BEEF-vdW gives Y2Sc2BiTe3 (space group Cmmm) a mean atomic volume of 28.6 Å³/atom.
DFT-PBEsol predicts that O7PbSn2Zr (space group P2_1/m, monoclinic) has a formation energy from the elements of -2.09 eV per atom.
DFT-PBEsol predicts that CCuNO (space group Cm, monoclinic) (remark: doubtful) has a hole effective mass (harmonic mean over directions) of 2.613 m₀.
DFT-PBEsol gives BaIn3Mg (space group I-4m2, tetragonal) (P = 2 GPa) a D(E) averaged from about 0.2 eV below to about 0.2 eV above E_F of 0.309 states/eV per atom.
DFT-PBEsol predicts that InYPo2 (space group R-3m) has a wavenumber of the lowest-lying optical phonon at the Brillouin zone centre (negative if imaginary) of 57.38 cm^-1.
HISS predicts that AgCo4Ir (space group P3m1, trigonal) has a D(E) averaged from about 0.2 eV below to about 0.2 eV above E_F of 0.256 states/eV per atom, a near-E_F spin polarization of -1.10 % and a maximum site-projected spin moment of 2.336 Bohr magnetons.
PET-OMat-S (machine-learned potential) predicts that Fe5Ir4 (space group I4/mmm) (remark: not the ground state) has a G_VRH of 98.01 GPa, a Hill-averaged Young's modulus of 230.6 GPa, an elastic stiffness constant C11 of 264.5 GPa, an elastic stiffness constant C12 of 20.30 GPa, an elastic stiffness constant C13 of 74.22 GPa and an elastic stiffness constant C33 of 202.8 GPa.
PBEsol+D3(BJ) gives Kr (space group P6_3/mmc, hexagonal) a mean atomic volume of 45.6 Å³/atom.
DFT-r2SCAN predicts that AuW3 (space group Pm-3n, cubic) (+1.6% strain along [111], no Poisson relaxation) (remark: doubtful) has a D(E) averaged from about 0.2 eV below to about 0.2 eV above E_F of 0.607 states/eV per atom.
MACE-MPA-0 (machine-learned potential) gives K2TaNbO6 (space group R3m) a formation energy from the elements of -2.71 eV per atom.
DFT-HSE06 gives Pb2Cd2SSe3 (space group Cm) (at 4.5 GPa) a calculated min. direct gap of 1.371 eV.
DFT-PBEsol gives As2W (space group C2/m, monoclinic) (+2.4% biaxial strain parallel to (001)) a mean atomic volume of 17.3 Å³/atom.